Calculations on TiZrPb2O6 (P4/mmm, No. 123) (on the lattice of Ca2ZrTiO6) with PBE yield a mean distance to the nearest neighbour of 2.134 Å and a mean distance from the Pb site to its 12 nearest neighbours of 2.846 Å. With PBEsol, we obtain for 2H delafossite GaCuO2 (+3% biaxial strain in the (0001) plane, other dimensions held) a mean distance to the nearest neighbour of 1.898 Å, a shortest distance from O to its first shell of neighbours of 1.855 Å and a longest distance from O to its first shell of neighbours of 2.028 Å. With r2SCAN, we obtain for Au2AgGe (Amm2) (on the lattice of Au2AgSn) a mean distance to the nearest neighbour of 2.855 Å and a mean distance from the Ge site to its 12 nearest neighbours of 3.005 Å. Calculations on BiGa (F-43m, No. 216) (on the lattice of GaSb) with PBEsol yield a mean distance to the nearest neighbour of 2.648 Å and a mean distance from the Bi site to its 4 nearest neighbours of 2.648 Å.